We ran PBEsol on Mn2IrCo2PdGa2 (space group No. 47) and found that its density of states within about 0.4 eV of the Fermi energy is 0.490 states/eV per atom, its spin polarization around the Fermi energy is 37.39 %, its maximum local spin moment is 3.270 μ_B and its E − E(P-4m2 ordering) is 41.48 meV/atom.
When Ti3Se5 (space group No. 15) is calculated with WC (remark: doubtful: the average over energy may be far from the value at the Fermi level itself, and can even change the other way), the density of states within about 0.4 eV of the Fermi energy is 0.664 states/eV per atom.
We ran PBEsol on BaPtSi (space group No. 198) and found that its density of states within about 0.4 eV of the Fermi energy is 0.293 states/eV per atom.
We ran MS-PBEl on Ti2FePd9 (space group No. 123) and found that its density of states within about 0.4 eV of the Fermi energy is 0.522 states/eV per atom, its spin polarization around the Fermi energy is -12.76 % and its maximum local spin moment is 3.517 μ_B.